DFT results

2H-barium nickelate, substitutional Rh on the Ni site (Rh_{Ni}), 1-in-6 replacement
functional: LDA
remark: doubtful: it includes the strain energy of another functional's geometry
substitution energy: 0.5 eV

Ga3S4 [I41/amd], Cd substituting for Ga (4-fold site), 1 in 12
functional: r2SCAN+D4
remark: doubtful: it includes the strain energy of another functional's geometry
substitution energy: -0.7 eV

HfZrCTe [P-3m1, trigonal], substitutional Ti on the Hf site (Ti_{Hf}), 1-in-8 replacement
functional: BEEF-vdW
remark: doubtful: it includes the strain energy of another functional's geometry
substitution energy: 0.4 eV

Ba₃CrN₃ [P6₃/m, hexagonal], substitutional B on the N site (B_{N}), 1-in-12 replacement
functional: PBEsol
substitution energy: 3.8 eV

9R-barium ruthenate [R-3m, rhombohedral], substitutional Rb on the Ba site (Rb_{Ba}) (site 2 of 2), 1-in-6 replacement
functional: r²SCAN
substitution energy: 3.2 eV

barium hafnium sulfide [Cmmm, orthorhombic], substitutional Bi on the Hf site (Bi_{Hf}), 1-in-6 replacement
functional: LDA
remark: doubtful: it includes the strain energy of another functional's geometry
substitution energy: 5.6 eV

chalcopyrite cadmium tin arsenide [I-42d, tetragonal], substitutional Ag on the Sn site (Ag_{Sn}), 1-in-8 replacement
functional: HSE06
remark: doubtful: it includes the strain energy of another functional's geometry
substitution energy: 2.8 eV

CN [Pnnm, orthorhombic], substitutional Be on the N site (Be_{N}), 1-in-16 replacement
functional: r²SCAN
substitution energy: 2.4 eV

InGa₅Al₂As₈ [R3m, rhombohedral], substitutional Pb on the Al site (Pb_{Al}) (site 1 of 2), 1-in-6 replacement
functional: r2SCAN+rVV10
substitution energy: 2.2 eV

ramsdellite titanium dioxide [Pnma, orthorhombic], substitutional Ir on the Ti site (Ir_{Ti}), 1-in-8 replacement
functional: r2SCAN+rVV10
substitution energy: 8.1 eV

Pd₂NiAu [P4/mmm, tetragonal], substitutional Li on the Au site (Li_{Au}), 1-in-8 replacement
functional: r²SCAN
remark: doubtful: it includes the strain energy of another functional's geometry
substitution energy: -1.0 eV

Sc₄CSb₂ [I4/mmm, tetragonal], substitutional Bi on the Sb site (Bi_{Sb}), 1-in-10 replacement
functional: HSE06
substitution energy: 0.6 eV

Y₃ZrAs₄ [Cmmm, orthorhombic], substitutional Ge on the As site (Ge_{As}) (next to 4 Y and 2 Zr), 1-in-16 replacement
functional: PET-MAD-S 1.6 (machine-learned potential)
substitution energy: 1.4 eV

Cu₂Al₂S₃Se [C2, monoclinic], substitutional Zn on the Al site (Zn_{Al}), 1-in-8 replacement
functional: SCAN+rVV10
remark: doubtful: it includes the strain energy of another functional's geometry
substitution energy: 1.5 eV

Ca₃ScCoO₆ [R-3c, rhombohedral], substitutional Mg on the Co site (Mg_{Co}), 1-in-4 replacement
functional: BLYP
remark: doubtful: it includes the strain energy of another functional's geometry
substitution energy: -2.8 eV

lithium aluminate [I4₁/amd, tetragonal], substitutional Zn on the Al site (Zn_{Al}), 1-in-10 replacement
functional: vdW-DF-cx
remark: doubtful: it includes the strain energy of another functional's geometry
substitution energy: 5.8 eV